formula, system, theory, remark, shift of the vacuum level from the unmodified surface (against the potential deep in the slab) [eV]
free-OH-terminated a-SiO2 with 2.8 HCl/nm² adsorbed (rearranged structure), 1.45 nm² cell, rev-vdW-DF2//r2SCAN+rVV10, "a rebuilt layer, which a real surface needn't reach; one patch of a glass that a learned potential made", 0.31
"I-covered InP(110) at a coverage of 1.4 I atoms/nm², starting from the clean surface", 1.47 nm² cell, rev-vdW-DF2//r2SCAN+rVV10, r2SCAN+rVV10 missed its lab check on level shifts, 0.30
initially clean Si(100)-p(2×2) with buckled dimers after adsorption of 1.7 N atoms per nm², 1.18 nm² cell, rev-vdW-DF2//r2SCAN+rVV10, "a rebuilt layer, which a real surface needn't reach; r2SCAN+rVV10 missed its lab check on level shifts", -0.07
"fluorinated anatase-phase TiO2(101) with 5.2 and 5.2 nm⁻² of terminal and bridging F respectively, after replacing 3.4 nm⁻² O by 2 F each", 1.16 nm² cell, RPBE//r2SCAN+rVV10, "a rebuilt layer, which a real surface needn't reach", 0.10
"AlN(10-10) with 4.3 × 10¹⁴ NH2 cm⁻² replaced by Br, starting from one NH2 per top Al and one H per top N", 0.93 nm² cell, HSE06//r2SCAN+rVV10, -, 0.81
H-terminated 4H-SiC(000-1) (one H per top C) with 12.2 H per nm² replaced by Cl, 0.98 nm² cell, rev-vdW-DF2//r2SCAN+rVV10, "a rebuilt layer, which a real surface needn't reach; on the hexagonally stacked one of this polytype's two terraces; r2SCAN+rVV10 missed its lab check on level shifts", 2.62
hydroxylated α-Al2O3(0001) (15.3 nm⁻² bridging OH) with 5.1 nm⁻² of the OH exchanged for Br, 1.37 nm² cell, rev-vdW-DF2//r2SCAN+rVV10, "a rebuilt layer, which a real surface needn't reach", 2.66
"initially bare Si0.5Ge0.5(100), with buckled dimers (p(2×2)), after adsorbing 9.8 O per nm²", 1.23 nm² cell, rev-vdW-DF2//r2SCAN+rVV10, "a rebuilt layer, which a real surface needn't reach; one random arrangement of the alloy; r2SCAN+rVV10 missed its lab check on level shifts", -0.55